At the MACE-MPA-0 (machine-learned potential) level, the calcium gold cadmium antimonide Ca3Au2Cd2Sb4 (P-3m1, trigonal) shows a formation energy per atom of -0.65 eV per atom.
At the RPA@r2SCAN level, intermetallic Pd7Cu2 (C2/m, monoclinic) shows a formation energy per atom of -0.07 eV per atom.
At the RPA@r2SCAN level, Sc2CF2 (R-3m, rhombohedral) shows a formation energy per atom of -2.60 eV per atom.
According to r²SCAN, intermetallic RuFeCo4 (Pmmm, orthorhombic) (remark: doubtful: it includes the strain energy of another functional's geometry) has a formation energy per atom of 0.12 eV per atom.
According to GGA-PBEsol, SnHgCu2SSe3 (Cm, monoclinic) has a formation energy per atom of -0.28 eV per atom.
According to GGA-PBEsol, intermetallic TaNbCo6 (Pmm2, orthorhombic) has a formation energy per atom of -0.18 eV per atom.
According to WC, the calcium rhenium oxide Ca2ReO4 (I4/mmm, tetragonal) (remark: doubtful: it includes the strain energy of another functional's geometry) has a formation energy per atom of -2.46 eV per atom.
At the HSE level, BaSCl (C2/m, monoclinic) shows a formation energy per atom of -2.07 eV per atom.
According to r²SCAN, the magnesium zinc oxide MgZnO2 (I4_1/amd, tetragonal) has a formation energy per atom of -2.30 eV per atom.
At the GGA-PBEsol level, intermetallic Zr2Ti2Ag (Cmmm, orthorhombic) shows a formation energy per atom of -0.01 eV per atom.
According to r²SCAN, Ga4N2AsSb (Pmm2, orthorhombic) has a formation energy per atom of -0.05 eV per atom.
According to PET-OMAD-S (machine-learned potential), Al2InP2Sb (Imm2, orthorhombic) has a formation energy per atom of -0.29 eV per atom.